Computed values

IrNi$_{2}$ScB (space group P4/mmm) by r2SCAN meta-GGA => color coordinate L* 77, color coordinate a* 0.00, CIELAB b* (+ yellow, − blue) 4, CIE 1976 a,b chroma 4
HfNiRhIr (space group Pmmm) by r2SCAN meta-GGA => shortest Hf–Rh distance 2.71 Å, shortest Ni–Ir distance 2.71 Å
PbRu$_{4}$Sc$_{5}$ (space group P4/mmm) by r2SCAN meta-GGA => reflectivity at 450 nm 42 %, reflectivity at 550 nm 49 %, reflectivity at 633 nm 48 %, reflectivity at 650 nm 49 %
Ca$_{2}$Sr$_{9}$Ba (space group P4/mmm) by r2SCAN meta-GGA => plasma frequency 2.41 eV, root mean square (RMS) electron velocity on the Fermi surface 4.13 ×10⁵ m/s, ρλ 37.4 ×10⁻¹⁶ Ω m², minimum plasma frequency 2.12 eV, Drude plasma energy (maximum over directions) 2.55 eV, electrical resistivity times electron mean free path (ρ·λ) for transport along the best axis 33.8 ×10⁻¹⁶ Ω m²
SmBr2F (space group R3m) by r²SCAN+rVV10 => energy separation ΔE to the next valence band 0.12 eV
Dy2O2Te (space group I4/mmm) by r2SCAN meta-GGA => energy separation ΔE to the next valence band 1.45 eV
C$_{13}$H$_{12}$BF$_{2}$N$_{3}$ (space group P$\bar{1}$) by r²SCAN+rVV10 shifted to the HSE06 gap => RI (long-wavelength limit) 1.90, electronic dielectric constant 3.61, real part of the complex refractive index at 589 nm 2.11, double refraction at long wavelengths 0.727, birefringence at a wavelength of 589 nm 1.141, photon energy at which the direct absorption coefficient reaches 1 μm⁻¹ 2.68 eV
Au$_{2}$RhCoLa$_{8}$ (space group P2/m) by r2SCAN meta-GGA => per-atom electron population of the occupied Rh(4d) states 8.2, occupied Rh 4d band center relative to the Fermi level -2.88 eV, per-atom electron population of the occupied Au(5d) states 9.5, occupied Au 5d band center relative to the Fermi level -5.12 eV
HgBa$_{2}$S$_{3}$ (space group Pnma) by r²SCAN+rVV10 => average Ba Bader charge 1.48 e, average Hg Bader charge 0.42 e, average S Bader charge -1.13 e
BiAgCs$_{2}$F$_{6}$ (space group Fm$\bar{3}$m) by r2SCAN meta-GGA => shortest Bi–F distance 2.26 Å, shortest Ag–F distance 2.42 Å, shortest Cs–F distance 3.31 Å
PdSe$_{2}$Cl$_{6}$ (space group C2/c) by r²SCAN+rVV10 => calculated E$_{g}$ (direct) 1.80 eV
UNa$_{2}$S$_{3}$ (space group C2/m) by r2SCAN meta-GGA => uranium 6d density of states at the Fermi energy per eV per uranium atom 0.051, uranium 5f density of states at the Fermi energy per eV per uranium atom 0.77, sulfur 3p density of states at the Fermi energy per eV per sulfur atom 0.033
LaNi3Ga (space group Imma) by r2SCAN meta-GGA => plasma frequency 2.57 eV, root mean square (RMS) electron velocity on the Fermi surface 2.82 ×10⁵ m/s, ρλ 23.3 ×10⁻¹⁶ Ω m², minimum plasma frequency 2.35 eV, Drude plasma energy (maximum over directions) 2.83 eV, electrical resistivity times electron mean free path (ρ·λ) for transport along the best axis 21.0 ×10⁻¹⁶ Ω m²
ordered Cs$_{0.5}$K$_{0.5}$ClO$_{4}$ (space group R$\bar{3}$m) by r2SCAN meta-GGA => energy separation ΔE to the next valence band 0.00 eV
BiTeSe (space group C2/m) by r²SCAN+rVV10 => electron band mass 0.21 mₑ
CoTbC (space group P4$_{2}$/mmc) by r2SCAN meta-GGA => per-atom electron population of the occupied Tb(5d) states 2.1, per-atom electron population of the occupied Co(3d) states 7.6, occupied Co 3d band center relative to the Fermi level -2.54 eV, per-atom electron population of the occupied C(2p) states 3.4, occupied C 2p band center relative to the Fermi level -3.31 eV
Ni$_{3}$Li$_{5}$N$_{3}$ (space group P$\bar{6}$2m) by r2SCAN meta-GGA => bulk modulus B 83 GPa
GaRu$_{8}$Fe$_{4}$Si$_{3}$ (space group R$\bar{3}$m) by r2SCAN meta-GGA => shortest Fe–Ru distance 2.49 Å, shortest Ru–Si distance 2.50 Å, shortest Ru–Ga distance 2.57 Å
Ag4Au4Ga (space group I4/mmm) by r2SCAN meta-GGA => average interband contribution to Im(ε) in the 800–2500 nm range 42
FeHf$_{2}$Sb (space group P2$_{1}$/m) by r2SCAN meta-GGA => elastic constant C$_{11}$ 217 GPa, elastic constant C$_{12}$ 72.2 GPa, elastic constant C$_{13}$ 81.2 GPa, elastic constant C$_{22}$ 157 GPa, elastic constant C$_{23}$ 116 GPa, elastic constant C$_{33}$ 174 GPa
KScGeSe3 (space group P21/m) by r²SCAN+rVV10 => E$_{hull}$ 3 meV atom⁻¹, cohesive energy 4.22 eV atom⁻¹, crystallographic density D$_{x}$ 4.06 g/cc
Ga$_{2}$Ag$_{2}$Y (space group P4/nmm) by r2SCAN meta-GGA => ε$_{2}$ at 0.5 eV excluding the intraband (Drude) term 42, ε$_{2}$ at 0.75 eV excluding the intraband (Drude) term 44, ε$_{2}$ at 1 eV excluding the intraband (Drude) term 32, ε$_{2}$ at 1.25 eV excluding the intraband (Drude) term 25, ε$_{2}$ at 1.5 eV excluding the intraband (Drude) term 17, ε$_{2}$ at 2 eV excluding the intraband (Drude) term 12
Fe$_{2}$Ca$_{2}$O$_{7}$ (space group Fd$\bar{3}$m) by r²SCAN+U => bulk modulus B 143 GPa
C$_{13}$H$_{11}$NNiO$_{6}$ (space group P$\bar{1}$) by r²SCAN+rVV10 => cell volume per atom 9.3 Å3/atom